Simulation summary

LaOI [R-3m] / r²SCAN+D4 / density: 5.69 g/cm³ / energy above the convex hull of competing phases: 134 meV per atom
MgZrC₃N₆ [No. 182] / r²SCAN / magnetic moment per atom: 0.0 μB per atom
InCa₃Sb₃ [No. 8] / BEEF-vdW / magnetic moment per atom: 0.0 μB per atom
AcCrS3 [R-3c] / r²SCAN+rVV10 / volume: 21 Å^3/atom
Co₃ScB₂ [No. 191] / r²SCAN, from the optical spectrum / intraband plasma frequency: 3.04 eV
Re₂Cs₂S₅ [No. 167] / HSE / theoretical minimum direct energy gap: 1.79 eV
Hg₃Ge₂O₅ [No. 5] / r²SCAN with independent particles and HSE06's gap, at long wavelengths / static birefringence Δn (IPA): 0.829 / static refractive index in the independent-particle approximation: 2.41
AlZnRbP₂ [No. 62] / r²SCAN / formation energy per atom: -0.6 eV per atom
Hf₂Rb₂O₅ [No. 12] / r²SCAN / optical dielectric constant: 2.98 / minimum optical phonon frequency at q = 0: -43 cm^-1 / highest zone-centre phonon wavenumber with the longitudinal-optical (LO) correction: 833 cm^-1
Sn₃BaLi [No. 107] / r²SCAN / ρ(300 K) for 8 nm × 8 nm wire from r2SCAN: 39.8 μΩ-cm
Cd₃S₂Br₂ [No. 166] / a calculation of effective masses (r²SCAN on HSE06+D3's structure, without spin-orbit coupling) / avg. m_h*: 1.29 mₑ / electron effective mass for density of states calculations: 0.79 mₑ / lightest principal electron mass: 0.28 mₑ / m*_e along the heaviest axis: 0.68 mₑ / energy separation to the next conduction band at the CBM: 1.99 eV / hole density-of-states effective mass: 5.50 mₑ
BiCaI [No. 129] / r²SCAN, from the optical spectrum / intraband plasma frequency: 5.22 eV